First-principles data

amorphous In-Ga oxide (In:Ga = 1:5), O atom (bonded to 3 Ga; 2.71 Å from the defect) at an O vacancy holding one H (charge +1; as H on metal; the missing O was bonded to 4 Ga; nearest metals Ga at 1.9 Å, Ga at 2.1 Å, Ga at 2.5 Å, Ga at 2.7 Å and Ga at 3.0 Å)
functional: r²SCAN
remark: such values missed their lab check; a learned potential made the glass; the structure isn't a minimum in HSE06; includes a lasting rearrangement of the glass
¹⁷O NMR quadrupolar coupling parameter C_Q: 7.19 MHz
quadrupolar asymmetry: 0.24

amorphous indium gallium zinc oxide with an atomic ratio of In:Ga:Zn = 1:4:1, O atom (bonded to 2 In and 2 Zn; 2.97 Å from the defect) at interstitial H (charge -1; as a hydroxyl; nearest metals Ga at 2.4 Å, In at 2.4 Å, Ga at 2.5 Å, Zn at 2.6 Å and Ga at 2.7 Å)
functional: HSE06 on r2SCAN geometries
remark: such values missed their lab check; a learned potential made the glass; metals trap two of the electrons, and in HSE06 such forms are almost never as stable as charge +1
¹⁷O NMR quadrupolar coupling parameter C_Q: 2.71 MHz

amorphous InGaO_x (In/Ga = 1/2), O atom (bonded to 2 In and 1 Ga; 3.50 Å from the defect) at an O vacancy holding two H (charge 0; as two H on metals; the missing O was bonded to 3 Ga; nearest metals Ga at 1.9 Å, Ga at 2.3 Å, Ga at 2.4 Å, Ga at 2.9 Å and Ga at 3.0 Å)
functional: LAK on r2SCAN geometries
remark: such values missed their lab check; a learned potential made the glass
¹⁷O NMR quadrupolar coupling parameter C_Q: 3.43 MHz

amorphous Ga-Zn oxide (Ga:Zn = 1:2), O atom (bonded to 1 Ga and 2 Zn; 2.83 Å from the defect) at interstitial H (charge +1; as a hydroxyl; nearest metals Ga at 2.4 Å, Zn at 2.4 Å, Zn at 2.5 Å, Zn at 2.9 Å and Zn at 3.0 Å)
functional: LAK on r2SCAN geometries
remark: such values missed their lab check; a learned potential made the glass; includes a lasting rearrangement of the glass
¹⁷O NMR quadrupolar coupling parameter C_Q: 3.14 MHz

amorphous indium gallium zinc oxide with an atomic ratio of In:Ga:Zn = 2:3:1, O atom (of a hydroxyl; neighbours Ga at 2.05 Å (which has 6 O), Ga at 2.12 Å (5 O), In at 2.25 Å (5 O); H at 0.972 Å; 0.97 Å from the defect) at an O vacancy holding two H (charge +2; as one H on metal and a hydroxyl; the missing O was bonded to 2 In and 2 Ga; nearest metals Ga at 1.9 Å, Ga at 2.4 Å, In at 2.5 Å, In at 3.0 Å and In at 3.4 Å)
functional: r²SCAN
remark: such values missed their lab check; a learned potential made the glass
¹⁷O NMR quadrupolar coupling parameter C_Q: -5.23 MHz
quadrupolar asymmetry: 0.57

amorphous GaZnO_x (Ga/Zn = 1/1), O atom (bonded to 1 Ga and 3 Zn; 3.46 Å from the defect) at an O vacancy holding one H (charge -1; as H on metal; the missing O was bonded to 1 Ga and 3 Zn; nearest metals Zn at 1.7 Å, Ga at 1.7 Å, Zn at 1.8 Å, Zn at 2.1 Å and Zn at 3.7 Å)
functional: HSE06 on r2SCAN geometries
remark: such values missed their lab check; a learned potential made the glass; it may ionize in a larger cell; metals trap two of the electrons
¹⁷O NMR quadrupolar coupling parameter C_Q: -1.98 MHz

amorphous InZnO_x (In/Zn = 2/1), O atom (bonded to 3 In; 3.64 Å from the defect) at interstitial H (charge +1; as a hydroxyl; nearest metals Zn at 2.4 Å, In at 2.6 Å, In at 2.8 Å, In at 2.8 Å and In at 3.4 Å)
functional: HSE06 on r2SCAN geometries
remark: such values missed their lab check; a learned potential made the glass; includes a lasting rearrangement of the glass
¹⁷O NMR quadrupolar coupling parameter C_Q: 4.98 MHz

amorphous indium gallium zinc oxide with an atomic ratio of In:Ga:Zn = 3:2:1, O atom (bonded to 2 In, 1 Ga and 1 Zn; 2.46 Å from the defect) at an O vacancy with two H 2.1 and 4.1 Å away (charge +2; as one H on metal and a hydroxyl; the missing O was bonded to 1 In and 2 Ga; the metals nearest to the vacant site are Ga at 2.4 Å, In at 2.5 Å, Ga at 2.6 Å, In at 3.2 Å and In at 3.3 Å)
functional: LAK on r2SCAN geometries
remark: such values missed their lab check; a learned potential made the glass
¹⁷O NMR quadrupolar coupling parameter C_Q: -3.58 MHz

amorphous In-Ga-Zn oxide (In:Ga:Zn = 2:1:3), O atom (bonded to 4 In; 3.78 Å from the defect) at an O vacancy holding one H (charge -1; as H on metal; the missing O was bonded to 1 In and 2 Zn; nearest metals Zn at 1.2 Å, In at 1.8 Å, Zn at 2.0 Å, Zn at 3.2 Å and Zn at 3.3 Å)
functional: LAK on r2SCAN geometries
remark: such values missed their lab check; a learned potential made the glass; it may ionize in a larger cell; metals trap two of the electrons, and in HSE06 such forms are almost never as stable as charge +1
¹⁷O NMR quadrupolar coupling parameter C_Q: -3.03 MHz

amorphous indium gallium zinc oxide with an atomic ratio of In:Ga:Zn = 1:2:1, O atom (bonded to 2 In, 1 Ga and 1 Zn; 2.95 Å from the defect) at an O vacancy holding two H (charge +2; as one H on metal and a hydroxyl; the missing O was bonded to 1 In, 1 Ga and 1 Zn; nearest metals Zn at 1.9 Å, Ga at 2.1 Å, In at 2.9 Å, Ga at 3.3 Å and Ga at 3.3 Å)
functional: r²SCAN
remark: such values missed their lab check; a learned potential made the glass
¹⁷O NMR quadrupolar coupling parameter C_Q: 4.35 MHz
quadrupolar asymmetry: 0.31

amorphous InZnO_x (In/Zn = 1/5), O atom (bonded to 4 Zn; 3.78 Å from the defect) at interstitial H (charge +1; as a hydroxyl; nearest metals Zn at 2.3 Å, Zn at 2.4 Å, In at 2.5 Å, In at 2.7 Å and Zn at 2.9 Å)
functional: HSE06 on r2SCAN geometries
remark: such values missed their lab check; a learned potential made the glass
¹⁷O NMR quadrupolar coupling parameter C_Q: 2.00 MHz

non-crystalline Ga2O3, O atom (bonded to 3 Ga; to 4 Ga without the defect; 1.97 Å from the defect) at an O vacancy (charge 0; the missing O was bonded to 3 Ga; nearest metals Ga at 2.1 Å, Ga at 2.1 Å, Ga at 2.3 Å, Ga at 3.0 Å and Ga at 3.2 Å)
functional: r²SCAN
remark: such values missed their lab check; a learned potential made the glass
¹⁷O NMR quadrupolar coupling parameter C_Q: 4.93 MHz
quadrupolar asymmetry: 0.60